Calculated properties

crystal; case; functional; remark; log10(net TOF / s⁻¹) at 150 °C, without competing reactions; log10(net TOF / s⁻¹) at 250 °C, without competing reactions; log10(net TOF / s⁻¹) at 350 °C, without competing reactions; log10(net TOF / s⁻¹) at 450 °C, without competing reactions
amorphous HfO₂ with 6.7 OH/nm²; "reaction C6H6O3P* + H* → PhPO3H2 at a full inhibitor layer of phenylphosphonic acid (bound by PhPO3H2 + OH* → PC6H5O3* + H* + H2O; 3.3 per nm²), 1.19 nm² cell"; transition-state theory on optB88-vdW//r2SCAN+rVV10; "r2SCAN+rVV10 missed its lab check on layers' densities and losses; no saddle was found; one patch of a glass that a learned potential made; the loss may only thin the layer; with estimated vibrations"; -30.4; -21.1; -14.8; -10.3